First-principles data

[r²SCAN] K8Cu3O8 (No. 2): net magnetization = 0.00 μB per atom
[r²SCAN] GdY2As2 (No. 166): net magnetization = 0.00 μB per atom